Simulation summary

According to DFT (PBEsol), the (110) face of Fe<sub>5</sub>Al<sub>4</sub>Si [No. 123] (t<sub>film</sub> = 6.0 Å) has a work function Φ of 4.83 eV.
According to DFT-LDA, the (001) face of Ca<sub>4</sub>IrPt [No. 15] (t<sub>film</sub> = 7.8 Å) has a work function Φ of 2.36 eV.
At the DFT (PBEsol) level, the (001) face of In<sub>4</sub>GeS<sub>3</sub> [No. 59] (t<sub>film</sub> = 8.5 Å) shows a work function Φ of 4.40 eV.
At the r²SCAN+SOC level, the (110) face of Mg<sub>3</sub>Zn<sub>2</sub>Sn [No. 123] (t<sub>film</sub> = 11.7 Å) shows a work function Φ of 3.97 eV.
According to DFT (PBEsol), a film, in (110) orientation, of MnFeAl<sub>2</sub> (approx. thickness 8 Å, Co instead of the outermost Fe) has a work function Φ of 4.67 eV.
According to DFT (PBEsol), the (110) face of HfZrMoIr [No. 216] (t<sub>film</sub> = 6.9 Å) has a work function Φ of 4.41 eV.
According to HSE06 hybrid DFT, the (10-10) surface of Ti2RuAl3 [P63/mmc] (8.8 Å film) has a work function Φ of 3.94 eV.
At the HISS level, the (001) surface of ZrPdSb [Pnma] (15.8 Å film) shows a work function Φ of 3.71 eV.